First-principles data

Within PET-MAD, in a cluster expansion on structures that the potential relaxed and DFT didn't, ordered Cd0.5Zn0.5As2 (Pc, #7) (pair: Cd Zn) (remark: not scaled to DFT) is found to have an antisite concentration at 1000 K from a DFT-scaled cluster expansion of a machine-learned potential of 49.9 % and an E_ord (MLIP-CE, scaled to DFT) of 0.0 meV/atom.
Within PET-MAD, in a cluster expansion on structures that the potential relaxed and DFT didn't, Y3LaBaSi3O13 (P21, #4) (pair: La Y) (remark: not scaled to DFT) is found to have an antisite concentration at 1000 K from a DFT-scaled cluster expansion of a machine-learned potential of 72.8 % and an E_ord (MLIP-CE, scaled to DFT) of 1 meV/atom.
InZnAc (P63mc, #186) (pair: In Zn) was studied in PET-MAD, in a cluster expansion on structures that the potential relaxed and DFT didn't (remark: from a poor fit and not scaled to DFT), where its antisite concentration at 1000 K from a DFT-scaled cluster expansion of a machine-learned potential equals 50 % and its E_ord (MLIP-CE, scaled to DFT) equals 12 meV/atom.